Computed values

With r²SCAN, we obtain for the (111) surface of GaSi64 (P-43m) (ending in 16 Si over Si) a work function of 5.00 eV.

Calculations on an electron trapped by its own lattice distortion in Y$_{4}$Ti$_{3}$GeO$_{14}$ (R$\bar{3}$m) with r²SCAN yield a trapping energy of 0.56 eV, a level below conduction band of 1.42 eV, a distortion energy of 0.86 eV and a hopping barrier of 0.12 eV.

With r²SCAN, we obtain for a (10$\bar{1}$1)-oriented surface of ternary skutterudite Rh$_{2}$Ge$_{3}$Se$_{3}$ (R$\bar{3}$) (outermost layer a half-occupied layer of Ge$_{2}$Se$_{2}$, subsurface GeSe$_{2}$, Ge, 4 Rh, Ge, GeSe$_{2}$, Ge$_{2}$Se$_{2}$ and GeSe$_{2}$) a surface energy of 1.06 J/m².

Calculations on the (01-12) surface of Ca3ScAl8 (R3m) (ending in 6 Al over CaSc) with r²SCAN yield a work function of 4.35 eV.